Computed values

An O atom (neighbours Zn at 1.96 Å (which has 4 O), Zn at 1.98 Å (4 O), In at 2.05 Å (4 O); 2.93 Å from the defect) at an O vacancy (charge +2; the missing O was bonded to 1 In and 2 Zn; nearest metals Zn at 1.9 Å, Zn at 2.3 Å, In at 2.4 Å, Zn at 3.3 Å and In at 3.3 Å) in amorphous InGaZnO4 quenched at 270 K/ps was studied in DFT (r2SCAN) (remark: not checked against measurements; a learned potential made the glass; without the cell's charged background, about 0.2 eV higher per unit of positive charge; with the core hole its sign may differ), where its initial-state O 1s binding-energy shift (relative to its element's mean in the defect-free film) equals 0.16 eV and its initial-state O 1s binding-energy shift (relative to the same atom without the defect) equals 0.40 eV.